Simulation summary

We ran DFT-r2SCAN on silver on the magnesium site in Mg$_{2}$Sc$_{3}$Cu (No. 123) (1 in every 8 substituted) and found that its density of states within about 0.4 eV of the Fermi level is 0.848 states/eV per atom.
When a neutral Rh vacancy (next to 10 Mg) in Mg9LaRh3 (P-1) (26-atom cell) is calculated with DFT-r2SCAN, the density of states within about 0.4 eV of the Fermi level is 0.593 states/eV per atom.
We ran DFT-PBEsol on Ag$_{6}$InSb (No. 123) and found that its density of states within about 0.4 eV of the Fermi level is 0.270 states/eV per atom.
We ran DFT-PBEsol on In$_{3}$GaNAs$_{3}$ (No. 1) and found that its density of states within about 0.4 eV of the Fermi level is 0.115 states/eV per atom.